a substitutional fluorine impurity (F_O) in amorphous In-Ga-Zn-O of composition In:Ga:Zn = 3:1:1 (at an O site with original In–O bond lengths of 2.03, 2.06 and 2.09 Å, E<sub>F</sub> at the CBM, referenced to ½F<sub>2</sub> and ½O<sub>2</sub>) was studied in HISS (remark: a learned potential made the glass; not checked against measurements; one site in one model; includes a lasting rearrangement of the glass), where its formation energy in charge state -1 equals 0.74 eV. Ta((CH3)3CN) adsorbed on N-terminated ε-TaN(10-11) was studied in optB88-vdW//rev-vdW-DF2 (remark: the same calculation in rev-vdW-DF2 missed its lab check), where its E<sub>f</sub> (vs. Ta(s), CH<sub>4</sub>(g), NH<sub>3</sub>(g), H<sub>2</sub>(g)) equals 1.68 eV. substitutional N on the O site in amorphous In-Zn-O (In:Zn = 5:1) (O site with d(O–Zn) = 1.93 Å and d(O–In) = 2.10, 2.14 Å in the defect-free cell, ε<sub>F</sub> at CBM, μ = ½E(N<sub>2</sub>) and ½E(O<sub>2</sub>)) was studied in r²SCAN (remark: a learned potential made the glass; not checked against measurements, and a related check on crystals missed; one site in one model), where its formation energy in charge state +1 equals 4.39 eV. SiSiSi/Mo(110) was studied in rev-vdW-DF2 (remark: this method missed its lab check), where its formation energy w.r.t. SiH<sub>4</sub>(g) + H<sub>2</sub>(g) equals -3.36 eV. N on O's site in amorphous In-Ga oxide (In:Ga = 1:2) (mean over sites, Fermi level at the conduction band minimum, against ½N2 and ½O2) was studied in DD-PBE0 (remark: a learned potential made the glass; not checked against measurements, and a related check on crystals missed), where its formation energy in charge state +1 equals 6.14 eV and its formation energy in charge state -1 equals 3.16 eV. Within HSE06, a single N-for-O substitution in amorphous-phase InGaZnO<sub>4</sub> (O site with d(O–Ga) = 1.85 Å, d(O–Zn) = 2.05 Å and d(O–In) = 2.16, 2.55 Å in the defect-free cell, ε<sub>F</sub> at CBM, μ = ½E(N<sub>2</sub>) and ½E(O<sub>2</sub>)) (remark: a learned potential made the glass; not checked against measurements, and a related check on crystals missed; one site in one model) is found to have a formation energy in charge state +1 of 5.49 eV and a formation energy in charge state -1 of 3.83 eV. Within r²SCAN+rVV10//rev-vdW-DF2, CH<sub>3</sub>CCH<sub>2</sub>/Cu(111) (remark: the same calculation in rev-vdW-DF2 missed its lab check) is found to have a formation energy w.r.t. CH<sub>4</sub>(g) + H<sub>2</sub>(g) of 3.50 eV. CCHCH2CCCHCHC adsorbed on Rh(211) was studied in optB88-vdW//rev-vdW-DF2 (remark: the same calculation in rev-vdW-DF2 missed its lab check), where its formation energy w.r.t. CH<sub>4</sub>(g) + H<sub>2</sub>(g) equals 7.53 eV. Ru(cymene) adsorbed on Ru(10-15) (cymene: p-cymene) was studied in rev-vdW-DF2 (remark: this method missed its lab check), where its ΔE<sub>f</sub> (vs. Ru(s), CH<sub>4</sub>(g), H<sub>2</sub>(g)) equals 5.93 eV. (CH<sub>3</sub>)<sub>3</sub>CNH adsorbed on the (10-12) facet of TaSi<sub>2</sub> with Si as the terminating layer was studied in r²SCAN+rVV10//rev-vdW-DF2 (remark: the same calculation in rev-vdW-DF2 missed its lab check), where its ΔE<sub>form</sub> with CH<sub>4</sub>, NH<sub>3</sub> and H<sub>2</sub> gases as the energy reference equals 1.33 eV. Within r²SCAN+rVV10//rev-vdW-DF2, CH<sub>3</sub>CH(CH<sub>3</sub>)N/Ni(111) (remark: the same calculation in rev-vdW-DF2 missed its lab check) is found to have a ΔE<sub>form</sub> with CH<sub>4</sub>, NH<sub>3</sub> and H<sub>2</sub> gases as the energy reference of 1.55 eV. H_i in a-In-Ga-Zn-O (In:Ga:Zn = 1:1:4) (averaged across sites, E<sub>F</sub> at the CBM, relative to half the H<sub>2</sub> energy) was studied in r²SCAN (remark: a learned potential made the glass; not checked against measurements; some of its traps are shallow in r2SCAN, and may ionise in a larger cell), where its formation energy in charge state -1 equals 0.79 eV. O_i in a-Ga<sub>2</sub>O<sub>3</sub> (averaged across sites, E<sub>F</sub> at the CBM, relative to half the O<sub>2</sub> energy) was studied in r²SCAN (remark: a learned potential made the glass; not checked against measurements, and a related check on crystals missed), where its formation energy in charge state 0 equals 0.91 eV and its formation energy in charge state -2 equals -1.93 eV. hydrogen interstitial close to the amorphous Al<sub>2</sub>O<sub>3</sub>/amorphous InGaZnO<sub>4</sub> interface (on the a-InGaZnO<sub>4</sub> side, 1.7 Å from interface 2, bonds: 1 O at charge +1, 1 In at charge -1, Fermi level at the valence band maximum of a-InGaZnO<sub>4</sub>, chemical potential from H<sub>2</sub> molecules) was studied in HSE06 (remark: one site in one model; not checked against measurements), where its defect formation energy in charge state +1 equals -3.00 eV and its defect formation energy in charge state -1 equals 3.68 eV. a missing O atom near the interface of Al<sub>2</sub>O<sub>3</sub> with 4H-SiC(0001) (3.1 Å into the amorphous Al2O3 from interface 2, the C face, (000-1), of 4H-SiC against Al2O3, at a site bonded to 3 Al, Fermi level at the VBM of 4H-SiC, against O2 molecules) was studied in HISS (remark: one site in one model; not checked against measurements), where its defect formation energy in charge state +1 equals 3.98 eV. N on O's site in amorphous In-Ga-Zn oxide (In:Ga:Zn = 2:2:1) (at an O site originally bonded to Ga at 1.79 Å, In at 2.10 Å, In at 2.12 Å, Fermi level at the conduction band minimum, against ½N2 and ½O2) was studied in DD-PBE0 (remark: a learned potential made the glass; not checked against measurements, and a related check on crystals missed; one site in one model), where its formation energy in charge state +1 equals 6.77 eV and its formation energy in charge state -1 equals 3.67 eV.